First-principles data

formula	symmetry	functional	result	experiment
rock-salt LiBr	Fm-3m	DFT-PBE	bulk modulus 26 GPa	bulk modulus 23.52 GPa (298 K, isothermal)
trigonal Ba$_{2}$TaMoO$_{6}$	P$\bar{3}$m1	DFT-r2SCAN	computed least direct gap 0.99 eV	-
Gd2Pd4PtHg	Cmmm	DFT-r2SCAN	volume 18.2 Å³ per atom	-
monoclinic ZnBe$_{2}$O$_{3}$	Cc	r²SCANh	computed band gap 5.33 eV	-
hexagonal La$_{3}$MnBi$_{5}$	P6$_{3}$/mcm	DFT-PBE	formation energy -0.64 eV per atom	-
Li4YF7	F-43m	DFT-PBE	net magnetic moment 0.00 μB per atom	-
tetragonal LaRuSi$_{3}$	I4mm	rev-vdW-DF2	volume 18.1 Å³ per atom	-
orthorhombic Ti$_{2}$NiPd	Pmmn	DFT-r2SCAN	density 7.52 g/cm³; energy above competing phases 56 meV/atom; cohesive energy 4.95 eV/atom; states at Fermi level 0.97 per eV per atom	-